Calculated properties

[r²SCAN] amorphous Ga-Zn-O with Ga:Zn = 5:1, Ga atom (neighbours O at 1.80, 1.83, 1.86 and 1.87 Å; nearest metal Ga at 3.04 Å; 3.36 Å from the defect) at an O vacancy holding one H (charge 0; as H on metal; the missing O was bonded to 2 Ga and 1 Zn; nearest metals Ga at 1.6 Å, Zn at 2.1 Å, Ga at 2.8 Å, Ga at 3.1 Å and Ga at 3.2 Å) (remark: a learned potential made the glass; this form is never the stable one in HSE06): net s spin on the atom (in its PAW sphere) = 0.006 electrons, net p spin on the atom (in its PAW sphere) = 0.005 electrons, net d spin on the atom (in its PAW sphere) = 0.001 electrons
[HSE06 on r²SCAN geometries] amorphous 2:3:1 indium-gallium-zinc oxide, O atom (neighbours Ga at 1.85 Å (which has 4 O), Ga at 1.85 Å (5 O), In at 2.12 Å (3 O); 4.66 Å from the defect) at an O vacancy holding one H (charge 0; as H on metal; the missing O was bonded to 1 In and 2 Ga; nearest metals Ga at 1.8 Å, Ga at 2.0 Å, In at 2.5 Å, In at 2.6 Å and Ga at 3.5 Å) (remark: a learned potential made the glass; it may ionize in a larger cell; this form is never the stable one in HSE06): net s spin on the atom (in its PAW sphere) = 0.011 electrons, net p spin on the atom (in its PAW sphere) = 0.042 electrons
[r²SCAN] amorphous 1:3:6 indium-gallium-zinc oxide, In atom (neighbours O at 2.02, 2.13, 2.14, 2.23 and 2.29 Å; nearest metal Zn at 3.00 Å; 4.92 Å from the defect) at an O vacancy with one H 2.4 Å away (charge 0; as H on metal; the missing O was bonded to 1 Ga and 2 Zn; the metals nearest to the vacant site are Zn at 1.6 Å, Ga at 1.8 Å, Ga at 2.7 Å, Zn at 2.9 Å and Zn at 3.4 Å) (remark: a learned potential made the glass; this form is never the stable one in HSE06): net s spin on the atom (in its PAW sphere) = 0.002 electrons, net p spin on the atom (in its PAW sphere) = 0.002 electrons, net d spin on the atom (in its PAW sphere) = 0.001 electrons
[LAK on r²SCAN geometries] amorphous 1:4:1 indium-gallium-zinc oxide, O atom (neighbours Ga at 1.78 Å (which has 3 O), Zn at 1.94 Å (5 O), Zn at 2.03 Å (5 O); 3.08 Å from the defect) at an O vacancy holding one H (charge 0; as H on metal; the missing O was bonded to 1 In and 2 Ga; nearest metals Ga at 1.7 Å, In at 2.2 Å, Ga at 2.9 Å, Ga at 3.2 Å and Ga at 3.6 Å) (remark: a learned potential made the glass; it may ionize in a larger cell; this form is never the stable one in HSE06): net s spin on the atom (in its PAW sphere) = 0.005 electrons, net p spin on the atom (in its PAW sphere) = 0.084 electrons